First-principles data

1. Hg2SeTe (P-4m2), (100) surface, 6.7 Å film: HISS+SOC electron affinity 4.17 eV
2. NaAlSe$_2$ (No. 140), (100)-oriented surface, d$_{slab}$ = 11.3 Å: r2SCAN electron affinity 3.37 eV
3. MnSn2O2Cl2 (C2/m), sheet, 1 layer: HSEsol (remark: not the ground state) electron affinity 3.26 eV
4. Bi$_2$Te$_2$Se (No. 11), (010)-oriented surface, d$_{slab}$ = 10.8 Å: r2SCAN (remark: doubtful: the cell's symmetry or starting geometry may have kept it from a lower structure) electron affinity 4.80 eV
5. NaRuBi$_2$O$_6$ (No. 14), (001)-oriented surface, d$_{slab}$ = 12.0 Å: HISS (remark: not the ground state; doubtful: this k-mesh is coarse for a metal) electron affinity 3.53 eV
6. CsCNSe (No. 62), (010)-oriented surface, d$_{slab}$ = 15.9 Å: rSCAN electron affinity 1.15 eV
7. WSTe (No. 160), two-dimensional (2D) nanosheet, 1L nanosheet: MGGAC (remark: doubtful) electron affinity 4.63 eV
8. Rb2NiSb2 (Cmcm), (100) surface, 7.3 Å film: LDA electron affinity 2.08 eV